Crystal; Symmetry; Case; Functional; Remark; Result
PtPd5GeSi2; P1; neutral Vac_Si (next to 8 Pd and 1 Pt), 27 atoms per supercell; r2SCAN; -; DOS within ~0.4 eV of E_F 0.333 states/eV per atom
Ti4SSe7; Pm; P_Se (site 7 of 7), sublattice concentration 1/28; r2SCAN; -; DOS within ~0.4 eV of E_F 0.291 states/eV per atom
RhAl3; Pm-3m; Ni_Rh, sublattice concentration 1/8; PBEsol; -; DOS within ~0.4 eV of E_F 0.343 states/eV per atom
Ba2Ag2CS; P-6m2; P_C, sublattice concentration 1/4; PBEsol; doubtful; DOS within ~0.4 eV of E_F 0.282 states/eV per atom
Si5C; C2/m; As_Si (site 1 of 5), sublattice concentration 1/20; r2SCAN; -; DOS within ~0.4 eV of E_F 0.126 states/eV per atom
TiIrO4; Cmmm; -; r2SCAN; -; DOS within ~0.4 eV of E_F 0.349 states/eV per atom
TiAs; P63/mmc; -; RPBE; -; DOS within ~0.4 eV of E_F 0.550 states/eV per atom
NbTiN2; P4/mmm; -; PBE; -; DOS within ~0.4 eV of E_F 0.445 states/eV per atom
Heusler TiCo2Sn; -; Ni_Co, 6.25% Ni-doped; PBEsol; -; "DOS within ~0.4 eV of E_F 0.622 states/eV per atom; net spin magnetization integrated over the cell 13.58 Bohr magnetons; maximum atom-resolved spin moment 1.013 Bohr magnetons"
beta-Sn; -; Al_Sn, 12.5% Al-doped; r2SCAN; -; DOS within ~0.4 eV of E_F 0.443 states/eV per atom
Be12Pt; I4/mmm; -; LDA; -; DOS within ~0.4 eV of E_F 0.144 states/eV per atom
TaMoS4; P-3m1; P_S (site 1 of 4), sublattice concentration 1/24; PBE+D3(BJ); doubtful: the average over energy may be far from the value at the Fermi level itself, and can even change the other way; DOS within ~0.4 eV of E_F 0.334 states/eV per atom
VOCl; -; neutral Va_O in a sheet, 24 atoms per supercell; r2SCAN; -; "DOS within ~0.4 eV of E_F 0.454 states/eV per atom; spin polarisation in the vicinity of the Fermi level 99.73 %; net spin magnetization integrated over the cell 16 Bohr magnetons; maximum atom-resolved spin moment 1.583 Bohr magnetons"
Si3C; Imm2; B substituting for Si (site 3 of 3), 1 in 24; revPBE; -; DOS within ~0.4 eV of E_F 0.131 states/eV per atom
Y3NiPd2Al3; P-6; -; r2SCAN; -; DOS within ~0.4 eV of E_F 0.641 states/eV per atom
Hf2TiVO8; Cmm2; neutral antisite vanadium on the Hf sublattice (site 2 of 2), 24 atoms per supercell; PBE; -; "DOS within ~0.4 eV of E_F 0.321 states/eV per atom; spin polarisation in the vicinity of the Fermi level 96.12 %; net spin magnetization integrated over the cell 3 Bohr magnetons; maximum atom-resolved spin moment 0.893 Bohr magnetons"